Ga2GeAt6 (R3) by r2SCAN+rVV10 => 4s orbital population per Ga atom (occupied states) 1.2, barycentre of the filled part of the Ga 4s band referenced to the valence band edge Ev -6.27 eV, 4p orbital population per Ga atom (occupied states) 1.8, barycentre of the filled part of the Ga 4p band referenced to the valence band edge Ev -4.19 eV, 4s orbital population per Ge atom (occupied states) 2.0, barycentre of the filled part of the Ge 4s band referenced to the valence band edge Ev -7.20 eV
VCaTlCl6 (P312) by r2SCAN+U+rVV10 => 6s orbital population per Tl atom (occupied states) 2.0, barycentre of the filled part of the Tl 6s band referenced to the valence band edge Ev -3.11 eV, 6p orbital population per Tl atom (occupied states) 0.7, 3d orbital population per V atom (occupied states) 3.4, barycentre of the filled part of the V 3d band referenced to the valence band edge Ev -2.01 eV, 3p orbital population per Cl atom (occupied states) 5.6